First-principles data

Calculations on a near-interface Ga dangling bond with three N back-bonds at Al2SiO5/GaN(0001) (0.9 Å into the GaN from interface 1, the Ga face, (0001), of GaN against Al2SiO5, total charge 0, reaction: among the atoms of Ga• + H2, a step that breaks H-H and forms Ga-H) with hybrid DFT (HSE06) (remark: one path at one site in one model; the end was held apart, and is no minimum; not checked against measurements) yield an energy change from the isolated neutral dangling bond and gaseous H2 to the final state of 1.54 eV.